{"formula": "UVC2", "sg": "R-3m", "xc": "DFT (r2SCAN)", "density [g/cm³]": 11.20, "cohesive energy [eV/atom]": 6.71, "states at Fermi level [per eV per atom]": 0.585}
{"formula": "magnesium sulfide MgS2", "sg": "Pa-3, cubic", "xc": "DFT (r2SCAN)", "density [g/cm³]": 2.59, "energy above competing phases [meV/atom]": 2, "cohesive energy [eV/atom]": 3.64}